Simulation summary

RPBE//rev-vdW-DF2 gives the surface step (CH₃)₂NNH₂* → N(CH₃)₂* + NH₂* on Mo (110) precovered by 1.7 C6H5C2H5 per nm² (1.75 nm² cell, PhEt: ethylbenzene) (remark: the search may have missed a lower arrangement of the layer; the reactant is unbound in this method, so this means little) an activation energy (E$_{a}$) relative to the adsorbed reactant state of 0.48 eV.

rev-vdW-DF2 gives C$_{2}$H$_{2}$* → CHC* + H* on a RuSi(110) slab (CsCl type, Ru/Si-terminated) with a preadsorbed Si coverage of 14.4 nm⁻² (0.97 nm² cell) (remark: this method missed its lab check on clean surfaces' barriers; the surface itself rearranges; an adsorbed state may be short-lived; the barrier may be too high, as the path starts above the reactants' lowest state; the barrier may be too low, as DFT didn't follow the whole path) an activation energy (E$_{a}$) relative to the adsorbed reactant state of 1.84 eV.

RPBE//rev-vdW-DF2 predicts that the reaction CH3O* → HCHO* + H* on Rh(100) has an activation energy (E$_{a}$) relative to the adsorbed reactant state of 0.67 eV.

rev-vdW-DF2 gives the reaction Al(iPr-amd)(C2H5)2* → Al(iPr-amd)(C2H5)* + C2H5* on Al-terminated NiAl(100) (iPr-amd: N,N'-diisopropylacetamidinate) (remark: this method missed its lab check; a bond is so stretched that an adsorbate may be little more than its pieces) an activation energy (E$_{a}$) relative to the adsorbed reactant state of 0.32 eV.

optB88-vdW//rev-vdW-DF2 gives Ti$_{5}$Si$_{3}$(0001), Si/Ti-terminated: cyclo[CH(SiH$_{3}$)CHCHCHCH]* → cyclo[CH(SiH$_{2}$)CHCHCHCH]* + H* (remark: the same calculation in rev-vdW-DF2 missed its lab check; the program warned about an electronic state; it probably has a faster way to split) an activation energy (E$_{a}$) relative to the adsorbed reactant state of 0.38 eV and an apparent activation energy relative to the gas-phase reactant of -2.20 eV.

rev-vdW-DF2 gives the reaction Al(CH3)2Cl* → Al(CH3)2* + Cl* on Al/Sc-terminated Al3Sc(111) precovered with 3.0 (Cp) per nm² (2.03 nm² cell) (remark: this method missed its lab check on clean surfaces' barriers; the surface itself rearranges; the saddle has no imaginary mode on a rigid slab; may include a further rebuilding of the surface) an activation energy (E$_{a}$) relative to the adsorbed reactant state of 0.33 eV.

rev-vdW-DF2 gives the reaction Ir(CH2CHCH2)(CO)3* → Ir(CO)3* + CH2CHCH2* on Ir(211) precovered with 5.5 H per nm² (1.82 nm² cell) (remark: this method missed its lab check on clean surfaces' barriers; an adsorbed state may be short-lived; it may split as it lands; the barrier may be far too high, as the path may not begin at the reactant's lowest pose) an activation energy (E$_{a}$) relative to the adsorbed reactant state of 0.38 eV.

optB88-vdW//rev-vdW-DF2 gives the reaction Co(iPr-amd)2* → Co(CH3CH(CH3)NC(CH3)NC(CH3)CH3)(iPr-amd)* + H* on Co/Si-terminated CoSi(100) precovered with 1.9 N(CH3)2 per nm² (1.56 nm² cell, iPr-amd: N,N'-diisopropylacetamidinate) (remark: the same calculation in rev-vdW-DF2 missed its lab check on clean surfaces' barriers; close to its periodic image, so may depend on the cell's size; the barrier may be far too high, as the path may not begin at the reactant's lowest pose) an activation energy (E$_{a}$) relative to the adsorbed reactant state of 2.15 eV.

r2SCAN+rVV10//rev-vdW-DF2 gives the reaction HfF* → Hf* + F* on Hf/N-terminated HfN(100) (remark: the same calculation in rev-vdW-DF2 missed its lab check) an activation energy (E$_{a}$) relative to the adsorbed reactant state of 1.26 eV.

rev-vdW-DF2 predicts that the splitting of SiH$_{3}$SiHSiH$_{3}$* into SiH$_{3}$SiH* and SiH$_{3}$* on the scandium/silicon-terminated (010) face of ScSi (c the shortest axis, b the longest) (remark: this method missed its lab check) has an activation energy (E$_{a}$) relative to the adsorbed reactant state of 0.30 eV.

optB88-vdW//rev-vdW-DF2 predicts that the reaction SiBrCl2* → SiBrCl* + Cl* on Si-terminated ZrSi2(021) (axes c < a < b) (remark: the same calculation in rev-vdW-DF2 missed its lab check; the barrier may be too low, as DFT didn't follow the whole path) has an activation energy (E$_{a}$) relative to the adsorbed reactant state of 0.29 eV.

r2SCAN+rVV10//rev-vdW-DF2 predicts that the reaction Ta(CH3)3(NH3)Cl2* → Ta(CH3)3(NH2)Cl2* + H* on N-terminated ε-TaN(10-11) (remark: the same calculation in rev-vdW-DF2 missed its lab check; the barrier may be far too high, as the path may not begin at the reactant's lowest pose; only an estimate, as no saddle converged; further bonds break past the saddle) has an activation energy (E$_{a}$) relative to the adsorbed reactant state of 1.43 eV.

optB88-vdW//rev-vdW-DF2 predicts that Si$_{2}$H$_{6}$(ads) → 2 SiH$_{3}$(ads) on TaSi$_{2}$(10$\bar{1}$2) (Si-terminated) with a preadsorbed Cl coverage of 9.2 nm⁻² (1.53 nm² cell) (remark: the same calculation in rev-vdW-DF2 missed its lab check on clean surfaces' barriers; the surface itself rearranges; the layer rearranges into a lower form than its reference; it may split as it lands; the layer has a lower arrangement that the search missed; counts from the reactant's rearranged layer; the top may be too high, as its layer is in a higher form than the reactant's; may include a further rebuilding of the surface; the layer is metastable; only an estimate, as no saddle converged) has an activation energy (E$_{a}$) relative to the adsorbed reactant state of 2.93 eV.

optB88-vdW//rev-vdW-DF2 predicts that the surface reaction CH$_{3}$CCH* → CH$_{3}$CC* + H* over θ-CuAl$_{2}$(101) (Al/Cu termination) (remark: the same calculation in rev-vdW-DF2 missed its lab check) has an activation energy (E$_{a}$) relative to the adsorbed reactant state of 1.74 eV and an apparent activation energy relative to the gas-phase reactant of -0.21 eV.

RPBE//rev-vdW-DF2 gives the dissociation of adsorbed SiH$_{2}$Cl$_{2}$ into adsorbed SiHCl$_{2}$ and H on the Si-terminated C54-TiSi$_{2}$(111) surface precovered with 1.7 C$_{6}$H$_{6}$/nm² (1.82 nm² cell) (remark: it may split as it lands; the reactant is unbound in this method, so this means little) an activation energy (E$_{a}$) relative to the adsorbed reactant state of 0.02 eV.

r2SCAN+rVV10//rev-vdW-DF2 gives the reaction CH3CH2I* → CH2CH2I* + H* on Ru(0001) precovered with 0.6 cymene per nm² (1.59 nm² cell, cymene: p-cymene) (remark: the same calculation in rev-vdW-DF2 missed its lab check on clean surfaces' barriers; the saddle is mainly another motion than the bond's breaking; a reactant or product has no intact minimum; further bonds break past the saddle) an activation energy (E$_{a}$) relative to the adsorbed reactant state of 0.23 eV.